Computed values

Within r2SCAN meta-GGA, monoclinic Bi4O5I2 (space group P2_1/c) is found to have an electronic permittivity by r2SCAN of 5.37.

orthorhombic BiSb3S6 (space group Pmn2_1) was studied in r2SCAN meta-GGA, where its electronic permittivity by r2SCAN equals 11.46.